DFT results

- RuCo3Ge3Si (R3): DFT-PBEsol density of states within about 0.2 eV of the Fermi level 0.632 states/eV per atom, spin polarisation near the Fermi level -44.23 %, largest spin moment on one atom 0.291 μB
- Sc2PdSb3 (P-4m2), ε_biax = -0.75% in the (001) plane: SCAN+rVV10 density of states within about 0.2 eV of the Fermi level 0.577 states/eV per atom, energy relative to the unstrained cell 1.110 meV/atom, mean in-plane stress, positive in tension -1.035 GPa
- Mg2AlSi2 (Immm): DFT-r2SCAN density of states within about 0.2 eV of the Fermi level 0.311 states/eV per atom
- BaAu2Si (R3m): HISS density of states within about 0.2 eV of the Fermi level 0.391 states/eV per atom, mean Fermi velocity 6.476 10⁵ m/s
- Pt2CoAl3 (P4/mmm): DFT (LDA) density of states within about 0.2 eV of the Fermi level 0.526 states/eV per atom
- Cr2MoVN4 (P-6m2): DFT-PBEsol density of states within about 0.2 eV of the Fermi level 0.498 states/eV per atom
- AgAu2In (Cmc21): DFT-r2SCAN density of states within about 0.2 eV of the Fermi level 0.282 states/eV per atom
- plutonium (Fm-3m): DFT-PBEsol (remark: not the ground state) density of states within about 0.2 eV of the Fermi level 4.532 states/eV per atom, mean Fermi velocity 2.125 10⁵ m/s, spin polarisation near the Fermi level 71.34 %, largest spin moment on one atom 4.124 μB, energy relative to the P21/m structure 801.2 meV/atom